compound; symmetry; system; theory; result
AlGa2Pt4Sr; R-3m, no. 166; Ca at the Sr position, 1 in 4; LDA; density of states within about 0.4 eV of the Fermi level 0.369 states/eV per atom
CuPd14Mn; P4/mmm, no. 123; neutral missing Pd atom (site 2 of 5), 32-atom cell; PBEsol; "density of states within about 0.4 eV of the Fermi level 1.322 states/eV per atom; spin polarisation near the Fermi level 3.50 %; net spin moment of the cell 11.63 μB; largest spin moment on one atom 3.964 μB"
Al5Co2; P63/mmc, no. 194; Pd at the Al position (next to 6 Al and 6 Co), 1 in 20; HSE06; density of states within about 0.4 eV of the Fermi level 0.254 states/eV per atom
LaRh6Ge4; P-6m2; Si substituting for Ge (9-fold site), 25% Si; SCAN; density of states within about 0.4 eV of the Fermi level 0.359 states/eV per atom
Mo3VN4; P-6m2, no. 187; -; N12; density of states within about 0.4 eV of the Fermi level 0.556 states/eV per atom
Ni2RhTa; Amm2, no. 38; neutral missing Ni atom (site 2 of 3), 32-atom cell; LDA; density of states within about 0.4 eV of the Fermi level 0.497 states/eV per atom
Al2MoNi3B4; Cm, no. 8; -; r2SCAN; "density of states within about 0.4 eV of the Fermi level 0.295 states/eV per atom; energy of mixing from Ni2AlB2 and Mo2AlB2 in the Cmmm structure 68.97 meV/atom"
RhCrTi2; P4/mmm, no. 123; -; BLYP; density of states within about 0.4 eV of the Fermi level 0.834 states/eV per atom
silver arsenate (Ag3AsO4); P-43n, no. 218; Ta at the As position, 25% Ta; PBEsol; density of states within about 0.4 eV of the Fermi level 0.308 states/eV per atom
IrSrSi; P213, no. 198; -; HSE06; density of states within about 0.4 eV of the Fermi level 0.496 states/eV per atom
Zn3Mo; Pm-3m, no. 221; neutral missing Zn atom, 32-atom cell; SOGGA11; density of states within about 0.4 eV of the Fermi level 0.309 states/eV per atom
Ti6ZrGe4; C2/m, no. 12; -; LDA; density of states within about 0.4 eV of the Fermi level 0.986 states/eV per atom
Si8C7Ge; Pmm2, no. 25; N at the C position (site 2 of 5), 1 in 14; HSE06; density of states within about 0.4 eV of the Fermi level 0.088 states/eV per atom
Al5Nb3; P4/mmm, no. 123; Pb at the Al position (next to 6 Al and 6 Nb), 1 in 20; PBEsol; density of states within about 0.4 eV of the Fermi level 0.482 states/eV per atom
Al2Co3Mo; P4/mmm, no. 123; In at the Al position, 12.5% In; r2SCAN+rVV10; density of states within about 0.4 eV of the Fermi level 0.547 states/eV per atom
ordered HfTa0.5Nb0.5C2; I4/mmm, no. 139; -; PBEsol; density of states within about 0.4 eV of the Fermi level 0.277 states/eV per atom
ordered NiSe0.5S1.5; P-3m1, no. 164; -; HSE06+D3(BJ); density of states within about 0.4 eV of the Fermi level 0.284 states/eV per atom
RhWNb6; Pm-3, no. 200; neutral missing W atom, 32-atom cell; PBEsol; density of states within about 0.4 eV of the Fermi level 1.073 states/eV per atom
Zn2Cu7Sc3; R-3m, no. 166; Ag at the Cu position (7-fold site), 14.3% Ag; LDA; density of states within about 0.4 eV of the Fermi level 0.720 states/eV per atom
D03 triiron aluminide; -; Ag at the Al position, 25% Ag; PBEsol; "density of states within about 0.4 eV of the Fermi level 0.988 states/eV per atom; spin polarisation near the Fermi level -33.26 %; net spin moment of the cell 24.92 μB; largest spin moment on one atom 2.445 μB"
Ca3N; P63/mcm, no. 193; neutral missing N atom, 24-atom cell; r2SCAN+D3(BJ)-ATM; density of states within about 0.4 eV of the Fermi level 0.598 states/eV per atom
La2Cr2C3; C2/m; neutral H interstitial, 28-atom cell; r2SCAN+SOC; density of states within about 0.4 eV of the Fermi level 0.637 states/eV per atom
LaHfCo10; Pmmm; neutral Co vacancy (site 2 of 5), 24-atom cell; PBEsol; "density of states within about 0.4 eV of the Fermi level 1.407 states/eV per atom; spin polarisation near the Fermi level -61.49 %; net spin moment of the cell 24.66 μB; largest spin moment on one atom 1.475 μB"
ZrY3O; Pm-3m, no. 221; -; LAK; density of states within about 0.4 eV of the Fermi level 1.170 states/eV per atom
VTa4C5; I4/mmm, no. 139; -; r2SCAN; density of states within about 0.4 eV of the Fermi level 0.405 states/eV per atom
Sc5TeSe5; P-1, no. 2; Br at the Se position (site 3 of 3), 1 in 15; r2SCAN; density of states within about 0.4 eV of the Fermi level 0.497 states/eV per atom
Sn2AlPt9; P4/mmm, no. 123; neutral Al-on-Sn antisite, 24-atom cell; r2SCAN; density of states within about 0.4 eV of the Fermi level 0.466 states/eV per atom
Sc2Se; P-3m1, no. 164; neutral missing Sc atom, 27-atom cell; HISS; density of states within about 0.4 eV of the Fermi level 0.630 states/eV per atom
Ag4GeSb3Te8; R-3m, no. 166; neutral Ge-on-Te antisite (next to 3 Ag and 3 Sb), 32-atom cell; LDA; density of states within about 0.4 eV of the Fermi level 0.370 states/eV per atom
AlAgPtY3Mg3; P-6, no. 174; -; r2SCAN; density of states within about 0.4 eV of the Fermi level 0.642 states/eV per atom
zirconium tritelluride (ZrTe3); P21/m, no. 11; I at the Te position (site 1 of 3), 1 in 24; HSE06+D3(BJ); density of states within about 0.4 eV of the Fermi level 0.212 states/eV per atom
Ti3Ta4SiC4; P3m1; neutral Ta-on-Ti antisite (site 3 of 3), 48-atom cell; HSE06; density of states within about 0.4 eV of the Fermi level 0.391 states/eV per atom